DFT results

1. the third transition state in the aqueous cleavage of the Ti-O bond of Ti(OH)3-OSi(OH)3 (a cluster model of a silicate of Ti) by HF with H3O⁺, 3 further explicit waters, etchant at 1 mol/L, its parts already together, a path on which the metal first binds the new group; at this point: Ti-O breaks: ωB97M-V/SMD//B3LYP-D4 Ti-O Wiberg bond order (bond to the leaving group) 0.04, intrinsic atomic orbital charge on the central Ti 1.57 e, intrinsic atomic orbital charge on the leaving O -0.91 e
2. 2nd intermediate of Ti-O scission in TiO$_{2}$ wet etching (etchant HCl, water solvent, cluster model Ti(OH)$_{3}$-OTi(OH)$_{3}$), 3 further explicit waters, etchant at 1 mol/L, its parts already together, a path on which the metal first binds the new group; at this point: with the bond whole and a new group other than water on the metal: ωB97M-V/SMD//B3LYP-D4 Ti-O Wiberg bond order (bond to the leaving group) 0.39, intrinsic atomic orbital charge on the central Ti 1.41 e, intrinsic atomic orbital charge on the leaving O -0.80 e, Ti-Cl Wiberg bond order (new bond) 0.68
3. third intermediate in the aqueous cleavage of the Ti-O bond of Ti(OH)3-OTi(OH)3 (a cluster model of TiO2) by H3PO4, 3 further explicit waters, etchant at 1 mol/L, a path on which the metal first binds the new group; at this point: with the bond whole and a new group other than water on the metal: ωB97M-V/SMD//B3LYP-D4 Ti-O Wiberg bond order (bond to the leaving group) 0.36, intrinsic atomic orbital charge on the central Ti 1.49 e, intrinsic atomic orbital charge on the leaving O -0.77 e
4. third transition state (TS3) in the mechanism by which HCl breaks the Ti–O bond of Ti(OH)$_{3}$-OTi(OH)$_{3}$ (a cluster representing TiO$_{2}$) in water, 3 further explicit waters, etchant at 1 mol/L, its parts already together, a path on which the metal first binds the new group; at this point: Ti-O breaks: ωB97M-V/SMD//B3LYP-D4 Ti-O Wiberg bond order (bond to the leaving group) 0.07, intrinsic atomic orbital charge on the central Ti 1.40 e, intrinsic atomic orbital charge on the leaving O -0.78 e
5. the second intermediate in the aqueous cleavage of the Ti-O bond of TiF3-OTi(OH)3 (a cluster model of TiO2) by HCl, 3 further explicit waters, etchant at 1 mol/L, its parts already together, a path on which the metal first binds the new group; at this point: with the bond whole and a new group other than water on the metal: ωB97M-V/SMD//B3LYP-D4 Ti-O Wiberg bond order (bond to the leaving group) 0.37, intrinsic atomic orbital charge on the central Ti 1.54 e, intrinsic atomic orbital charge on the leaving O -0.79 e, Ti-Cl Wiberg bond order (new bond) 0.70
6. TS1 structure on the aqueous-phase pathway for Ti–O scission of TiF$_{3}$-OTi(OH)$_{3}$ (a molecular model of TiO$_{2}$) by the HF$_{2}$⁻ anion, 3 further explicit waters, etchant at 1 mol/L, a path on which the metal first binds the new group; at this point: Ti-F forms and H transfer: ωB97M-V/SMD//B3LYP-D4 Ti-O Wiberg bond order (bond to the leaving group) 1.14, intrinsic atomic orbital charge on the central Ti 1.61 e, intrinsic atomic orbital charge on the leaving O -0.70 e, Ti-F Wiberg bond order (forming bond) 0.03
7. intermediate in the aqueous cleavage of the Ti-O bond of Ti(OH)3-OSi(OH)3 (a cluster model of a silicate of Ti) by H2O2 (keeping its O-O bond), 3 further explicit waters, etchant at 1 mol/L, a path on which the metal first binds the new group; at this point: with the bond whole and a new group other than water on the metal: ωB97M-V/SMD//B3LYP-D4 Ti-O Wiberg bond order (bond to the leaving group) 0.14, intrinsic atomic orbital charge on the central Ti 1.50 e, intrinsic atomic orbital charge on the leaving O -0.90 e
8. first intermediate in the aqueous cleavage of the Ti-O bond of Ti(OH)3-OTi(OH)3 (a cluster model of TiO2) by HO2⁻ (keeping its O-O bond), 3 further explicit waters, etchant at 1 mol/L, a path on which the metal first binds the new group; at this point: with the bond whole and a new group other than water on the metal: ωB97M-V/SMD//B3LYP-D4 Ti-O Wiberg bond order (bond to the leaving group) 0.65, intrinsic atomic orbital charge on the central Ti 1.37 e, intrinsic atomic orbital charge on the leaving O -0.79 e